{"formula": "Ni4Si3Ge", "sg": "Pm", "case": "+3% uniaxial strain along [100]", "xc": "GFN1-xTB (tight binding)", "remark": "doubtful: it relaxed to a cell whose proportions differ from the given one's by over 8%", "V/N [Å³/atom]": 13.8}
{"formula": "trigonal BiGaO4", "sg": "No. 152", "case": "(0001) biaxial strain, ε = -1.5%", "xc": "SevenNet-l3i5+D3(BJ) (machine-learned potential)", "V/N [Å³/atom]": 14.8}